First-principles data

crystal, system, functional, remark, result
reaction Mo(EtCp)* + O* → Mo(cyclo[C(CHCH3)CHCHCHCH])* + OH* on Mo(110), -, RPBE//rev-vdW-DF2, this method puts whole depositions too far uphill, reaction energy with each species adsorbed separately 0.71 eV
bare ruthenium(0001), "reaction Hf(NMe2)4 → Hf(NMe2)3* + NMe2* (Hf(NMe2)4 = tetrakis(dimethylamido)hafnium) at a full inhibitor layer of diethyl sulfide (bound by Et2S → C2H5S* + C2H5*; 2.5 per nm²), less one molecule per cell,, 1.57 nm² cell", rev-vdW-DF2//r2SCAN+rVV10, "not checked against measurements; the inhibitors move aside, over an unknown barrier", "reaction energy to the adsorbed products, relative to the separated reactants -0.64 eV"